compound	symmetry	case	theory	remark	surface energy [J/m²]
Cu2HgGeS3Se	Cm	(010)-oriented surface, film thickness 3.9 Å	HSE	-	0.38
NbVMo3	Cmcm	(110)-oriented surface, film thickness 8.5 Å	r²SCAN	-	3.05
Co4Cu3	R-3m	(11-20)-oriented surface, film thickness 6.2 Å	MEAM (force field)	-	1.80
NaBeP	P4/nmm	(100)-oriented surface, film thickness 5.6 Å	r²SCAN+D4	-	0.74
CuInS2 (copper indium disulfide)	Pnma	(110)-oriented surface, film thickness 9.2 Å	GGA-PBEsol	-	0.43
Sc3AsTe2	C2/c	(010)-oriented surface, film thickness 12.0 Å	r²SCAN-L	doubtful: it includes the strain energy of another functional's geometry	1.13
TaNb2Mo5	I4/mmm	(100)-oriented surface, film thickness 4.5 Å	rMS-RPBEl	doubtful: it includes the strain energy of another functional's geometry	2.80
Au3AgIn5	I-4m2	(100)-oriented surface, film thickness 6.9 Å	PET-OMat-S (machine-learned potential)	-	0.52
MgV4S8	F-43m	(001)-oriented surface, film thickness 14.6 Å	GGA-PBEsol	-	0.35
6R-calcium disilicide	-	(11-20)-oriented surface, film thickness 3.9 Å	mBEEF	doubtful: it includes the strain energy of another functional's geometry	0.90
Sc3FeC4	Immm	(010)-oriented surface, film thickness 10.8 Å	GGA-PBEsol	-	2.62
PtAl3	Pnma	(010)-oriented surface, film thickness 11.5 Å	GGA-PBEsol	-	1.58